a tunnelling model on HSE06 + spin-orbit coupling gives Se for Si in plane 2 (site 4, with 2 Ti and 3 Si as neighbours) at a contact of amorphous Ti0.50Si0.50 on Si, sample 23 a log10(ρc [Ω·cm²]) of -9.23.

a tunnelling model on r2SCAN (VASP, relaxed) gives As for Si in plane 4 (site 2, with 3 Ge and 1 Si as neighbours) at a contact of amorphous Ti0.50(Si,Ge)0.50 on Si0.5Ge0.5, sample 2 a log10(ρc [Ω·cm²]) of -9.49.